MgGeN2 [P3m1] by MACE-MPA-0+D3(BJ) (machine-learned potential) → elastic constant C44 51.95 GPa
ordered PbS0.75Se0.25 [Imm2, no. 44] by PBE0@PBE → calculated direct band gap 2.021 eV